Calculated properties

Formula; Symmetry; Case; Theory; Remark; Result
Ba2ZrGeO6; P4/mmm, no. 123; P4/mmm-type order, 67% pairs of dissimilar atoms; HSE06; -; energy per atom referenced to the Fm-3m atomic arrangement 29.81 meV per atom
CoAgNi5; R3m, no. 160; constrained to the CoAgCu5 lattice; r2SCAN; -; calculated bandgap energy 0.00 eV
CH4N2Se; P4/nmm; at 0.5 GPa; HSE06+D3; -; atomic volume 11.9 A^3/atom
Be8ZrTa3; Fmmm, no. 69; -; HSE06; -; E_f -0.24 eV atom⁻¹
CaCePd2As2; Pmma, no. 51; ε_[001] = -2.4%, uniaxial; PBEsol; -; "maximum first-shell Pd–neighbour separation r_max 2.482 Å; ⟨ε⊥⟩ 1.035 %"
Cs2TlAlCl6; Fm-3m; -; HSE06; -; calculated bandgap energy 4.83 eV
AlSbSe; P2_1/m, no. 11; constrained to the AlAsSe lattice; HSE06+D3; -; calculated minimum vertical band gap 2.028 eV
Ag3TiF7; Cm, no. 8; -; MS-PBEl; -; calculated bandgap energy 1.42 eV
CoTeCl; P-1, no. 2; constrained to the CoSeCl lattice; DD-RSH-CAM; -; calculated bandgap energy 1.53 eV
CoPt5; P4/mmm; -; PBEsol; -; "DOS near EF (about ±0.2 eV) 1.463 states/eV per atom; spin polarisation near the Fermi level -7.81 %; largest single-site spin moment (m_max) 1.922 μ_B; mL (most magnetic element) 0.060 μ_B"
HfZr2N; Immm, no. 71; ε_biax = -0.75% in the (001) plane; PBEsol; -; "DOS near EF (about ±0.2 eV) 0.579 states/eV per atom; Fermi-surface average of vF 3.739 10⁵ m/s; energy relative to the unstrained structure 2.130 meV per atom; mean in-plane stress (negative in compression) -2.524 GPa"
VNi3Se4; P-42m, no. 111; ε_biax = +2% in the (001) plane; HSEsol; -; atomic volume 18.5 A^3/atom
Al3PAs2; I-4m2, no. 119; -; GFN1-xTB (tight binding); without LO-TO splitting; ω_max(Γ) 401 cm⁻¹
LiICl2; P63/mmc; -; PBEsol; -; "hole eff. mass (directional harmonic avg.) 0.874 m_0; median optical transition energy 5.661 eV"
MgZnPbMnO6; R3, no. 146; -; r2SCAN; doubtful; hole eff. mass (directional harmonic avg.) 2.266 m_0
Gd2Rh3Al; R-3m, no. 166; -; HSE06; without LO-TO splitting; ω_max(Γ) 357 cm⁻¹